Computed values

Cu2ZrSc in P4/mmm, No. 123, treated as non-magnetic / r²SCAN / energy of formation -0.2 eV per atom
TiGe2TeF6 in Amm2, No. 38 / r²SCAN+D4 / energy of formation -2.4 eV per atom
ZnYNaSe3 in Cmcm, No. 63 / r²SCAN+rVV10 / energy of formation -1.5 eV per atom
titanium tin carbide in P-6m2, No. 187 / r²SCAN / energy of formation -0.8 eV per atom
PbCdHf2O6 in R3 / r²SCAN / energy of formation -2.7 eV per atom
Ac2SrS2F4 in I4/mmm, No. 139 / r²SCAN+rVV10 / energy of formation -3.8 eV per atom
In2CaP2 in P-3m1, No. 164 / r²SCAN / energy of formation -0.7 eV per atom
MoMn2B in Cmcm / r²SCAN / energy of formation -0.2 eV per atom
tin(IV) selenite in P-3, No. 147 / r²SCAN / energy of formation -1.1 eV per atom
Ti2CoCsO6 in Immm, No. 71 / r²SCAN+rVV10 / energy of formation -2.7 eV per atom
Fe2LuGe2 in I4/mmm, No. 139 / r²SCAN / energy of formation -0.4 eV per atom
CaGeSi in I41md, No. 109 / GGA-PBEsol / energy of formation -0.4 eV per atom
Y9C4OI8 in Pmmn, No. 59 / r²SCAN+rVV10 / energy of formation -1.4 eV per atom
Au5Ga4Sb3 in R-3m / GGA-PBEsol / energy of formation -0.1 eV per atom
Fe2USiC in Cmcm, No. 63 / GGA-PBEsol / energy of formation -0.4 eV per atom
PdGeS3 in Pmma, No. 51 / r²SCAN+rVV10 / energy of formation -0.4 eV per atom